Formula	Space group	System	observed	Functional	Remark	Result
TiSSe	-	neutral Se vacancy in a sheet, 36-atom cell	-	PBE	-	net μ_spin per cell 1.313 Bohr magnetons; largest atomic spin magnetic moment 0.123 Bohr magnetons
trigonal NbMoN2 (niobium molybdenum nitride)	P3m1	(11-20) surface, 7.3 Å thick layer	-	PBE	-	average nearest-neighbour interatomic distance 2.103 Å; z_max − z_min of the slab's atomic positions 5.780 Å; shortest interatomic contact 2.008 Å
tetragonal RhCuAl6 intermetallic	P4/mmm	Ge dopant on an Al site (next to 9 Al and 4 Rh), 1 of 24 replaced	-	PBE	doubtful	electronic DOS in a window of about ±0.4 eV centered on the Fermi energy 0.407 states/eV per atom
FeRh	-	(110) film, about 10 Å thick, with Al for the outermost Fe	-	LDA	-	net spin moment 1.27 μB/atom
hexagonal ZrN (zirconium nitride)	P63/mmc	-	ZrN (Fm-3m): formation enthalpy -87 kcal/mol (298 K)	WC	doubtful: it includes the strain energy of another functional's geometry	E_f -2.12 eV/atom
trigonal Ga2NP	P3m1	-	-	r2SCAN	-	electronic DOS in a window of about ±0.2 eV centered on the Fermi energy 0.064 states/eV per atom
(110) fluorite-type NiSi2 surface	-	11.4 Å thick layer	NiSi2 (Fm-3m): work function 5.03 eV	PBEsol	-	workfunction 4.68 eV
monoclinic AlGa2N2P	Cm	As dopant on a P site (site 1 of 2), 1 of 6 replaced	-	PBE	doubtful	energy of substitution 0.77 eV
hexagonal ScHfSi (scandium hafnium silicide)	P63/mmc	neutral vacancy on the Hf sublattice, 36-site supercell, all Δμ = 0 relative to the elemental phases	-	PET-OMAD-S (machine-learned potential)	-	formation enthalpy 0.45 eV
monoclinic Ti3Mo3Al11Ga intermetallic	Cm	well-separated dopants	-	PBEsol	doubtful: the cells may differ in a second way, such as a distortion that only some of them made, so their differences needn't come from the stated change	electronic DOS in a window of about ±0.4 eV centered on the Fermi energy 0.611 states/eV per atom
(0001) hexagonal diamond Si surface	P63/mmc	6.4 Å thick hydrogen-passivated film	-	PBE	-	ionisation energy 4.78 eV
rhombohedral ZrVC2 (zirconium vanadium carbide)	R-3m	(10-10) surface, 5.4 Å thick layer	-	PBEsol	-	average nearest-neighbour interatomic distance 1.986 Å; z_max − z_min of the slab's atomic positions 4.492 Å; shortest interatomic contact 1.835 Å